{"formula": "AlGaIn3P5(010)", "sg": "Imm2, orthorhombic", "case": "4.0 Å film", "xc": "DFT (PBEsol)", "specific surface energy [J m⁻²]": 0.63}
{"formula": "TiSiGe", "sg": "Fdd2", "xc": "DFT-LDA", "DOS near E_F (about ±0.2 eV) [states/eV per atom]": 0.351}
{"formula": "B27-TiB(001)", "case": "4.5 Å film", "xc": "DFT (PBEsol)", "work function [eV]": 3.90}
{"formula": "HfTiN2", "sg": "C2", "case": "neutral Hf vacancy (site 3 of 3), 36-atom cell, from the pure elements", "xc": "r2SCAN meta-GGA", "remark": "doubtful", "formation energy [eV]": 2.10}
{"formula": "Ge3Sb2S3Te3", "sg": "Cm, monoclinic", "xc": "HSE06 hybrid DFT", "computed band gap E_g [eV]": 0.55}
{"formula": "hcp Cu", "sg": "P63/mmc", "case": "(0001) surface, 8.2 Å film", "xc": "DFT (PBE)", "work function [eV]": 4.68, "experimental value": "Cu (phase not stated): work function 4.48 eV (approximate, surface state affects value, photoelectric threshold)"}
{"formula": "Ge2SeTe", "sg": "Cm, monoclinic", "xc": "r2SCAN meta-GGA", "mean atomic volume [Å^3/atom]": 25.8}
{"formula": "MnLiPO4(100)", "sg": "I-4, tetragonal", "case": "7.2 Å film", "xc": "DFT (PBEsol)", "specific surface energy [J m⁻²]": 0.62}
{"formula": "MoWTa(11-20)", "sg": "P3m1, trigonal", "case": "6.8 Å film", "xc": "DFT (PBE)", "specific surface energy [J m⁻²]": 3.00}
{"formula": "wurtzite CdSe", "sg": "P63mc", "case": "(10-10) surface, 18.7 Å film", "xc": "HSE06@PBE", "ionization potential (IP) [eV]": 6.20, "experimental value": "CdSe (P63mc): ionisation energy 6.65 eV"}
{"formula": "rutile-type SiO2(110)", "case": "9.0 Å film", "xc": "DFT (PBE)", "E_vac − E_CBM [eV]": 4.25, "experimental value": "SiO2 (amorphous): electron affinity 0.9 eV (300 K, approximate)"}
{"formula": "As2S3", "case": "free-standing 2D crystal", "xc": "r2SCAN meta-GGA", "ionization potential (IP) [eV]": 5.84}
{"formula": "BiLiCl4", "sg": "C2/m, monoclinic", "case": "free-standing 2D crystal, 3 layers", "xc": "PBE+D3(BJ)", "computed direct band gap [eV]": 3.084}
{"formula": "HgZn3Te4", "sg": "P3m1", "case": "neutral Hg-on-Zn antisite (site 1 of 3), 32-atom cell, from the pure elements", "xc": "PET-OMat-S (machine-learned potential)", "formation energy [eV]": 0.68}
{"formula": "BaSbCl(010)", "sg": "Cc, monoclinic", "case": "5.3 Å film", "xc": "WC", "remark": "doubtful: it includes the strain energy of another functional's geometry", "specific surface energy [J m⁻²]": -0.14}
{"formula": "SnSi5N8", "sg": "Pm", "case": "neutral N vacancy (site 4 of 8), 28-atom cell", "xc": "r2SCAN meta-GGA", "computed energy separation between the highest filled and lowest empty states [eV]": 0.000}